{"formula": "4H-silicon carbide", "sg": "P63mc", "case": "point defect Re_{C}, 4H polytype, quasi-cubic (k) C site, charge +1, 2 unpaired electrons, Re relaxed off the site, no free-carrier scattering, 1e20 defects/cm³, averaged over directions", "xc": "PBEsol (partly with r2SCAN force constants) + T-matrix and Boltzmann transport", "remark": "the same calculation in r2SCAN missed its lab check on dopants that give free carriers; the defect's scattering is probably a little low; leaves out scattering by the defect's spin or reorientation; from a small supercell, whose images affect the defect strongly", "lattice thermal conductivity at 300 K (free paths limited by boundaries to 20 nm) [W/(m K)]": 21.2, "lattice thermal conductivity at 300 K (free paths limited by boundaries to 100 nm) [W/(m K)]": 38.9, "lattice thermal conductivity at 300 K (free paths limited by boundaries to 1000 nm) [W/(m K)]": 55.6}
{"formula": "C", "sg": "Fd-3m", "case": "Mg on C's site, neutral, 2 unpaired electrons, 1e20 defects/cm³", "xc": "PBEsol (partly with r2SCAN force constants) + T-matrix and Boltzmann transport", "remark": "the same calculation in r2SCAN missed its lab check; leaves out scattering by the defect's spin or reorientation; rough, as its spin state depends on the k-points; sensitive to a small gap between the defect's levels", "lattice thermal conductivity at 300 K (with only the defect's mass change) [W/(m K)]": 1230, "lattice thermal conductivity at 300 K (with only the defect's force-constant change) [W/(m K)]": 292}
{"formula": "zinc-blende ZnSe", "sg": "F-43m", "case": "Ge on Zn's site, neutral", "xc": "HSE06 (partly with r2SCAN force constants) + T-matrix and Boltzmann transport", "remark": "the same calculation in r2SCAN missed its lab check; from a small supercell, whose images affect the defect strongly", "lattice thermal conductivity at 300 K (1e17 defects/cm³) [W/(m K)]": 17.5, "lattice thermal conductivity at 300 K (1e18 defects/cm³) [W/(m K)]": 17.1, "lattice thermal conductivity at 300 K (1e19 defects/cm³) [W/(m K)]": 15.1, "lattice thermal conductivity at 300 K (1e20 defects/cm³) [W/(m K)]": 9.98, "lattice thermal conductivity at 300 K (1e21 defects/cm³) [W/(m K)]": 4.49}
{"formula": "zinc-blende InP", "sg": "F-43m", "case": "interstitial Al, charge +2, 1 unpaired electron, no free-carrier scattering, 1e20 defects/cm³", "xc": "HSE06 (partly with r2SCAN force constants) + T-matrix and Boltzmann transport", "remark": "the same calculation in r2SCAN missed its lab check on dopants that give free carriers; the defect's scattering is probably a little low; leaves out scattering by the defect's spin or reorientation", "lattice thermal conductivity at 300 K (with only the defect's force-constant change, as if it had no mass) [W/(m K)]": 30.7}
{"formula": "wurtzite zinc oxide", "sg": "P63mc", "case": "point defect Fe_{i}, charge +2, 4 unpaired electrons, no free-carrier scattering, averaged over directions", "xc": "HSE06 (partly with r2SCAN force constants) + T-matrix and Boltzmann transport", "remark": "the same calculation in r2SCAN missed its lab check on dopants that give free carriers; the defect's scattering is probably a little low; leaves out scattering by the defect's spin or reorientation", "lattice thermal conductivity at 300 K (1e17 defects/cm³) [W/(m K)]": 54.0, "lattice thermal conductivity at 300 K (1e18 defects/cm³) [W/(m K)]": 53.2, "lattice thermal conductivity at 300 K (1e19 defects/cm³) [W/(m K)]": 47.4, "lattice thermal conductivity at 300 K (1e20 defects/cm³) [W/(m K)]": 28.5, "lattice thermal conductivity at 300 K (1e21 defects/cm³) [W/(m K)]": 10.4}
{"formula": "sphalerite zinc telluride", "case": "point defect In_{Zn}, charge +1, no free-carrier scattering, 1e20 defects/cm³", "xc": "r2SCAN + T-matrix and Boltzmann transport", "remark": "this method missed its lab check on dopants that give free carriers; the defect's scattering is probably a little low; the change in the bonds probably reaches beyond the atoms calculated", "lattice thermal conductivity at 300 K (free paths limited by boundaries to 20 nm) [W/(m K)]": 2.81, "lattice thermal conductivity at 300 K (free paths limited by boundaries to 100 nm) [W/(m K)]": 5.91, "lattice thermal conductivity at 300 K (free paths limited by boundaries to 1000 nm) [W/(m K)]": 11.4}
{"formula": "magnesium oxide", "sg": "Fm-3m", "case": "point defect C_{i}, charge +4, no free-carrier scattering, 1e20 defects/cm³", "xc": "r2SCAN + T-matrix and Boltzmann transport", "remark": "this method missed its lab check on dopants that give free carriers; the defect's scattering is probably a little low", "lattice thermal conductivity at 300 K (with only the defect's force-constant change, as if it had no mass) [W/(m K)]": 33.1}
{"formula": "ZnInGaO4", "sg": "R3m", "case": "B on In's site, ordered model, charge +3, 1 unpaired electron, B relaxed off the site, no free-carrier scattering, 1e20 defects/cm³, averaged over directions", "xc": "PBEsol (partly with r2SCAN force constants) + T-matrix and Boltzmann transport", "remark": "the same calculation in r2SCAN missed its lab check on dopants that give free carriers; the defect's scattering is probably a little low; leaves out scattering by the defect's spin or reorientation; the real, disordered material conducts heat much less well", "lattice thermal conductivity at 300 K (free paths limited by boundaries to 20 nm) [W/(m K)]": 4.01, "lattice thermal conductivity at 300 K (free paths limited by boundaries to 100 nm) [W/(m K)]": 6.03, "lattice thermal conductivity at 300 K (free paths limited by boundaries to 1000 nm) [W/(m K)]": 9.35}
{"formula": "zinc-blende Ge0.5Si0.5", "case": "point defect O_{Ge}, ordered model, charge -1, 1 unpaired electron, O relaxed off the site, like an interstitial beside a vacancy, no free-carrier scattering, 1e20 defects/cm³", "xc": "PBEsol (partly with r2SCAN force constants) + T-matrix and Boltzmann transport", "remark": "the same calculation in r2SCAN missed its lab check on dopants that give free carriers; leaves out scattering by the defect's spin or reorientation; from a small supercell, whose images affect the defect strongly; the real, disordered material conducts heat much less well; rough, as an atom is too loosely held to be harmonic; the force constants are rough", "lattice thermal conductivity at 300 K (free paths limited by boundaries to 20 nm) [W/(m K)]": 5.91, "lattice thermal conductivity at 300 K (free paths limited by boundaries to 100 nm) [W/(m K)]": 9.77, "lattice thermal conductivity at 300 K (free paths limited by boundaries to 1000 nm) [W/(m K)]": 14.5}
{"formula": "zinc-blende aluminum phosphide", "sg": "F-43m", "case": "point defect Ni_{i}, neutral, 1e20 defects/cm³", "xc": "PBEsol (partly with r2SCAN force constants) + T-matrix and Boltzmann transport", "remark": "the same calculation in r2SCAN missed its lab check", "lattice thermal conductivity at 300 K (free paths limited by boundaries to 20 nm) [W/(m K)]": 10.0, "lattice thermal conductivity at 300 K (free paths limited by boundaries to 100 nm) [W/(m K)]": 19.9, "lattice thermal conductivity at 300 K (free paths limited by boundaries to 1000 nm) [W/(m K)]": 31.7}
{"formula": "cubic indium arsenide", "sg": "F-43m", "case": "point defect Au_{In}, neutral, 2 unpaired electrons, 1e20 defects/cm³", "xc": "r2SCAN + T-matrix and Boltzmann transport", "remark": "this method missed its lab check; leaves out scattering by the defect's spin or reorientation; the host's gap nearly or wholly closes in this functional; sensitive to a small gap between the defect's levels", "lattice thermal conductivity at 300 K (free paths limited by boundaries to 20 nm) [W/(m K)]": 2.33, "lattice thermal conductivity at 300 K (free paths limited by boundaries to 100 nm) [W/(m K)]": 3.98, "lattice thermal conductivity at 300 K (free paths limited by boundaries to 1000 nm) [W/(m K)]": 6.07}
{"formula": "cubic boron phosphide", "case": "point defect Cl_{i}, charge +1, no free-carrier scattering", "xc": "r2SCAN + T-matrix and Boltzmann transport", "remark": "this method missed its lab check on dopants that give free carriers", "lattice thermal conductivity at 300 K (1e17 defects/cm³) [W/(m K)]": 471, "lattice thermal conductivity at 300 K (1e18 defects/cm³) [W/(m K)]": 457, "lattice thermal conductivity at 300 K (1e19 defects/cm³) [W/(m K)]": 374, "lattice thermal conductivity at 300 K (1e20 defects/cm³) [W/(m K)]": 191, "lattice thermal conductivity at 300 K (1e21 defects/cm³) [W/(m K)]": 66.1}
{"formula": "cubic indium oxide", "case": "point defect Ni_{In}, S6-symmetric In site, charge -1, 2 unpaired electrons, no free-carrier scattering, 1e20 defects/cm³", "xc": "r2SCAN + T-matrix and Boltzmann transport", "remark": "this method missed its lab check on dopants that give free carriers; leaves out scattering by the defect's spin or reorientation", "lattice thermal conductivity at 300 K (with only the defect's mass change) [W/(m K)]": 13.1}
{"formula": "zinc-blende gallium phosphide", "case": "point defect B_{i}, charge +1, no free-carrier scattering", "xc": "r2SCAN + T-matrix and Boltzmann transport", "remark": "this method missed its lab check on dopants that give free carriers; the defect's scattering is probably a little low", "lattice thermal conductivity at 300 K (1e17 defects/cm³) [W/(m K)]": 102, "lattice thermal conductivity at 300 K (1e18 defects/cm³) [W/(m K)]": 92.2, "lattice thermal conductivity at 300 K (1e19 defects/cm³) [W/(m K)]": 61.0, "lattice thermal conductivity at 300 K (1e20 defects/cm³) [W/(m K)]": 29.4, "lattice thermal conductivity at 300 K (1e21 defects/cm³) [W/(m K)]": 11.9}
{"formula": "α-Al2O3", "sg": "R-3c", "case": "As on O's site, neutral, 1 unpaired electron, 1e20 defects/cm³, averaged over directions", "xc": "r2SCAN + T-matrix and Boltzmann transport", "remark": "this method missed its lab check; leaves out scattering by the defect's spin or reorientation", "lattice thermal conductivity at 300 K (with only the defect's mass change) [W/(m K)]": 32.9, "lattice thermal conductivity at 300 K (with only the defect's force-constant change) [W/(m K)]": 27.5}
{"formula": "w-aluminum nitride", "case": "point defect Ce_{Al}, neutral, 1 unpaired electron, 1e20 defects/cm³", "xc": "HSE06 (partly with r2SCAN force constants) + T-matrix and Boltzmann transport", "remark": "the same calculation in r2SCAN missed its lab check; leaves out scattering by the defect's spin or reorientation", "lattice thermal conductivity at 300 K (perpendicular to c) [W/(m K)]": 107, "lattice thermal conductivity at 300 K (along c) [W/(m K)]": 111}